{"formula": "hexagonal CeNiPt₄", "sg": "P6̄m2", "xc": "r2SCAN meta-GGA", "maximum on-site magnetic moment [μB]": 0.86, "magnetization [T]": 0.00, "magnitude of the spin polarisation of the Fermi-level density of states [%]": 0.0}
{"formula": "Ca2Fe7O11", "sg": "C2/m", "xc": "r2SCAN+U", "maximum on-site magnetic moment [μB]": 3.88, "magnetization [T]": 0.00, "energy gain of the FM state over the most stable alternative spin configuration [meV per magnetic atom]": -89}
{"formula": "monoclinic V₃O₂F₄", "sg": "C2", "xc": "r2SCAN+rVV10", "maximum on-site magnetic moment [μB]": 1.86, "magnetization [T]": 0.81, "magnitude of the spin polarisation of the Fermi-level density of states [%]": 100, "energy gain of the FM state over the most stable alternative spin configuration [meV per magnetic atom]": 59}
{"formula": "elpasolite K₂NaFeF₆", "xc": "r2SCAN+U", "maximum on-site magnetic moment [μB]": 4.09, "magnetization [T]": 0.00, "energy gain of the FM state over the most stable alternative spin configuration [meV per magnetic atom]": -1}